[PET-MAD-S 1.6 (machine-learned potential)] Y2ScAl3N6 [C2/m]: volume = 10.9 Å³ per atom
[MACE-MPA-0 (machine-learned potential)] Ni2AgTe4 [Fd-3m, No. 227]: volume = 24.6 Å³ per atom
[DFT (PBE)] ordered ZnSn0.5Si0.5O3 [R3, No. 146]: volume = 10.2 Å³ per atom
[DFT (PBE)] SnHfSi2O8 [Imm2]: volume = 10.4 Å³ per atom